Calculated properties

formula  case  method  remark  result
Cu at the coincidence interface of Ru(0001) with two sheets of graphene  most stable site, one solute atom per 0.82 nm², matched at 13:16 surface cells, rotated by 13.9°, graphene strained by -1% and -1%  r2SCAN+rVV10  an idealized interface, with no sites tried inside the graphene  minimum Cu-Ru distance from the solute 2.57 Å; minimum Cu-C distance from the solute 2.99 Å; Bader partial charge of the Cu impurity atom 0.07 e; atomic magnetic moment of the Cu solute, Hirshfeld partitioning 0.00 μ_B; V_Vor(Cu solute) 14.6 Å³
Cu at the coincidence interface of Mo(110) with Ru(0001)  most stable site, one solute atom per 1.05 nm², matched at 15:16 surface cells, rotated by 24.7°, Ru strained by 3% and 0.9%  DFT (r2SCAN)  an idealized interface, with no sites tried inside the Ru  minimum Cu-Ru distance from the solute 2.53 Å; minimum Cu-Mo distance from the solute 2.58 Å; Bader partial charge of the Cu impurity atom -0.37 e; V_Vor(Cu solute) 15.5 Å³
Cu solute at the (101̄1)[12̄10] symmetrical tilt grain boundary in hcp Ru  optimal segregation site, A = 0.66 nm² per solute atom  DFT (r2SCAN)  -  minimum Cu-Ru distance from the solute 2.54 Å; Bader partial charge of the Cu impurity atom 0.03 e; V_Vor(Cu solute) 13.0 Å³